DFT results

## AlN(0001), with three F for every four top Al atoms, after replacing 1.0 N per nm² by 3 F each, removal of one surface atom as AlF3(g), 1.00 nm² cell
RPBE//r2SCAN+rVV10 results
remark: not checked against measurements; a rebuilt layer, which a real surface needn't reach; an upper bound; the polar slab has an unscreened field
removal energy of the most easily removed site found, with surface species providing any ligands: 3.45 eV

## elemental silicon (Si), complex of a Se substitutional and F at an interstitial site (Se_Si–F_i), spin magnetic moments of 0 and 1 μB in charge states +1 and 0, respectively
DFT (r2SCAN) results
remark: it has rearranged away from the named sites; depends on the cell's size; such values missed their lab check
luminescence band width at 0 K for capture of a hole by the defect with charge 0: 0.01 eV

## amorphous gallium-zinc oxide (1:1 Ga:Zn), Zn atom (with a share of the trapped electrons; neighbours O at 1.93, 2.13 and 2.21 Å; nearest metal Ga at 2.39 Å; 1.84 Å from the defect) at an O vacancy (charge 0; the missing O was bonded to 2 Ga and 1 Zn; nearest metals Ga at 1.4 Å, Zn at 1.8 Å, Ga at 2.0 Å, Zn at 3.1 Å and Zn at 3.2 Å)
DFT (r2SCAN) results
remark: not checked against measurements; a learned potential made the glass; with the core hole its sign may differ
initial-state Zn 1s core-level binding energy shift relative to the Zn average in the defect-free film: 0.57 eV
initial-state ΔBE(Zn 1s) vs. the same atom without the defect: 0.47 eV

## β-Si3N4(10-10) surface bearing 4.5 NH2 and 4.5 NH per nm², with adsorbed HBr, non-dissociative adsorption, θ = 0.76 nm⁻²
ωB97M-V//r2SCAN+rVV10 results
remark: not checked against measurements; at best metastable, as a reacted form is lower in r2SCAN+rVV10
binding energy to the surface (negative if bound): -0.28 eV

## [Zr(P2O7)(H2O)6](aq), square antiprismatic, singlet, ligand bound by 2 phosphoryl O; ligand, in any protonation state: pyrophosphate
B3LYP-D4/C-PCM with no outer waters results
highest vibrational wavenumber in the harmonic approximation: 3824 cm-1

## Cu substituting for Co at the coincidence interface of Si-terminated CoSi2(111) with bcc Ta(110), replacing one Co atom 1.5 Å from the interface, one solute per 1.22 nm², 5:8 commensurate surface cells, twist angle 24.7°, in-plane strains of 0.5% and -1.5% in Ta
DFT (r2SCAN) results
remark: not checked against measurements; an idealized interface, with no sites tried inside the Ta
segregation energy relative to a substitutional site in bulk CoSi2 (negative = favorable segregation): 0.29 eV

## reaction Ru(cymene)(chd)* → Ru(cyclo[CH2CHCHCHCHCH])(cymene)* + H* on Ru(10-15) precovered with 5.9 NH per nm², 1.69 nm² cell, chd: 1,3-cyclohexadiene, cymene: p-cymene
r2SCAN+rVV10//rev-vdW-DF2 results
remark: the same calculation in rev-vdW-DF2 missed its lab check on clean surfaces' barriers; the layer rearranges into a higher form than its reference, and a lower one may exist; an adsorbate's ring lies on the surface, and has nearly left its metal; an adsorbed state may be short-lived; the search may have missed a lower arrangement of the layer
forward barrier E_a,fwd, referenced to the adsorbed reactant: 0.33 eV

## P diffusion along the coincidence interface of Rh(111) with O-terminated α-quartz SiO2(0001), matched at 13:4 surface cells, rotated by 13.9°, SiO2 strained by -1.5% and -1.5%
DFT-PBEsol results
remark: the same calculation in r2SCAN missed its lab check; an idealized interface
migration energy of the substitutional phosphorus–rhodium vacancy complex along [-101]: 1.73 eV
migration energy of the substitutional phosphorus–rhodium vacancy complex along [1-21]: 1.73 eV

## non-crystalline In–Ga–Zn oxide with [In]:[Ga]:[Zn] = 1:3:6, O atom (bonded to 1 In, 2 Ga and 1 Zn; 3.71 Å from the defect) at two interstitial H from a split H2 (charge 0; as one H on metal and a hydroxyl; the metals nearest to either H are Zn at 1.7 Å, Zn at 1.8 Å, Ga at 2.3 Å, Zn at 2.5 Å and In at 2.7 Å)
HSE06 on r2SCAN geometries results
remark: such values missed their lab check; a learned potential made the glass
electric quadrupole coupling constant C_Q of the O-17 nucleus: -2.39 MHz

## clean rutile GeO2 (110) surface, ordered monolayer of the carboxylic acid C13H26O2 (R-COOH → RCOO* + H*, R = dodecyl, H* on a surface anion), 2.8 molecules/nm², 1 per cell
rev-vdW-DF2 results
remark: sensitive to the slab's thickness
tail gauche bond count: 0 per cell
average number of molecule–surface bonds: 2 per molecule
mean bond length between adsorbate O and surface Ge: 2.02 angstrom

## In2O3 in the amorphous state, O atom (of a hydroxyl; neighbours In at 2.17 Å (which has 4 O), In at 2.19 Å (6 O); H at 0.975 Å; 0.97 Å from the defect) at interstitial H (charge -1; as a hydroxyl; nearest metals In at 2.5 Å, In at 2.6 Å, In at 2.7 Å, In at 2.9 Å and In at 3.0 Å)
DFT (r2SCAN) results
remark: such values missed their lab check; a learned potential made the glass; it may ionize in a larger cell; metals trap two of the electrons, and in HSE06 such forms are almost never as stable as charge +1
electric quadrupole coupling constant C_Q of the O-17 nucleus: -5.65 MHz
electric field gradient asymmetry parameter: 0.26

## SiH2Cl2 adsorbed on Si-terminated NbSi2(10-12) precovered with 6.5 Br per nm², A = 1.53 nm²
rev-vdW-DF2 results
remark: the surface itself rearranges; an adsorbed state may be short-lived
net QTAIM charge on the adsorbate: -0.02 e
ΔΦ_ads: 0.09 eV
harmonic ν_max of the adsorbate: 2233 cm-1

## amorphous gallium-zinc oxide (2:1 Ga:Zn), O atom (bonded to 2 Ga and 1 Zn; 3.64 Å from the defect) at an O vacancy holding one H (charge +1; as H on metal; the missing O was bonded to 2 Ga and 1 Zn; nearest metals Ga at 1.8 Å, Zn at 2.1 Å, Ga at 2.7 Å, Ga at 3.6 Å and Ga at 3.6 Å)
HSE06 on r2SCAN geometries results
remark: such values missed their lab check; a learned potential made the glass
electric quadrupole coupling constant C_Q of the O-17 nucleus: 6.28 MHz

## ZnInGaO4 in R3m, As on O's site, ordered model, (1 Ga + 3 Zn)-coordinated O site, charge -1, no free-carrier scattering, 1e20 defects/cm³, averaged over directions
HSE06 (partly with r2SCAN force constants) + T-matrix and Boltzmann transport results
remark: the same calculation in r2SCAN missed its lab check on dopants that give free carriers; the change in the bonds probably reaches beyond the atoms calculated; the real, disordered material conducts heat much less well
lattice thermal conductivity at room temperature with defect scattering from the mass difference only: 22.9 W/(m·K)

## niobium trialuminide (NbAl3) in I4/mmm, D0₂₂, compression along [001] with every stress except the axial one relaxed
RPBE results
true compressive stress at 12% compression: 31.4 GPa
true compressive stress at 14% compression: 32.6 GPa
true compressive stress at 15% compression: 32.2 GPa
true compressive stress at 16% compression: 31.3 GPa

## Sb-doped zinc-blende GaN (16.7% of cations replaced), relaxed lattice parameters and positions (zero stress), one Ga40Sb8N48 SQS, no configurational averaging
r2SCAN+rVV10 results
Bader charge of Ga (average): 1.64 e
Bader charge of Sb (average): 1.52 e
Bader charge of N (average): -1.62 e